DFT results

Formula	Symmetry	System	Theory	Lowest optical phonon frequency at Γ (imaginary shown as negative) [1/cm]
WCuO<sub>3</sub>	Pm-3m, #221	-	MACE-MPA-0 (machine-learned potential)	21.26
thortveitite-type Mg2As2O7	C2/m	+3% biaxial strain in the (010) plane	PET-OMat-S (machine-learned potential)	-75.35
SnZrSe<sub>4</sub>	P-3m1, #164	lattice parameters set to ZrSnS<sub>4</sub> values	r²SCAN+D3(BJ)	35.84
Tl<sub>2</sub>ClBr	R-3m, #166	-	WC	39.77
In<sub>2</sub>Sc<sub>3</sub>N<sub>5</sub>	I4/mmm, #139	(001) plane strained biaxially by +1.5%	PBE	95.15
trigonal BaSi<sub>2</sub>	-	-4.5% biaxial strain parallel to (0001), zero out-of-plane strain	revPBE	143.2
Mn2FePtNi4	Pmm2	-	PET-OMat-S (machine-learned potential)	115.2
In<sub>2</sub>B<sub>3</sub>As<sub>5</sub>	Imm2, #44	-	PET-OMAD-S (machine-learned potential)	59.83
AlCuRu	I4mm, #107	-	PET-OMat-S (machine-learned potential)	180.6
Al<sub>3</sub>GaP<sub>2</sub>Sb<sub>2</sub>	P-4m2, #115	-	SevenNet-l3i5 (machine-learned potential)	62.12
NbTaSb<sub>2</sub>O<sub>10</sub>	Pm, #6	-	PET-OMat-S+D3(BJ) (machine-learned potential)	-33.83
Al<sub>7</sub>GaCu<sub>4</sub>	R3m, #160	-	MACE-MPA-0 (machine-learned potential)	64.73
ZnMgO<sub>2</sub>	R-3m, #166	(0001) plane strained biaxially by -0.5%	MACE-MPA-0 (machine-learned potential)	153.4
Mo3Co	P4/mmm	-	EAM (force field)	136.6
AgNb<sub>3</sub>	Pm-3m, #221	-	PET-OMat-S (machine-learned potential)	136.1
wurtzite CdS	-	-	PET-OMAD-S (machine-learned potential)	41.04
VTaN<sub>2</sub>	P-6m2, #187	(0001) plane strained biaxially by +1%	PBEsol	223.6
Al<sub>5</sub>P<sub>4</sub>As	Imm2, #44	-	PET-OMat-S+D3(BJ) (machine-learned potential)	85.57
InBN<sub>2</sub>	Amm2, #38	-	rev-vdW-DF2	-80.83
B20 RuGe	-	(001) plane strained biaxially by +0.75%	MACE-MPA-0+D3(BJ) (machine-learned potential)	121.6
InScN<sub>2</sub>	P4/mmm, #123	uniaxial strain ε = -0.5% along [110]	PET-MAD-S 1.6 (machine-learned potential)	167.7
In<sub>3</sub>PAs<sub>2</sub>	I-4m2, #119	-	GFN1-xTB (tight binding)	23.64
HfSrSe<sub>6</sub>	-	atomically thin sheet	PET-MAD-S 1.6 (machine-learned potential)	33.11
SiCO4	P4/nbm	-	PBE	-235.4